Simulation summary

According to r2SCAN+rVV10, one CO2 molecule in amorphous SiO2 of ordinary density, built by bond switching (at one cell's bottleneck, in a ring of 8 Si and 8 O atoms, centred 2.42 Å from the nearest atom of the undisturbed glass, closest contact O to O 2.63 Å) (remark: not checked against measurements; the glass is a bond-switching model) has a barrier to permeation (highest point of the easiest path through the glass, relative to the free gas) of 0.06 eV, a barrier to diffusion (highest point of the easiest path through the glass, relative to the lowest site) of 0.61 eV and a zero-point correction to the barrier to permeation of 0.04 eV.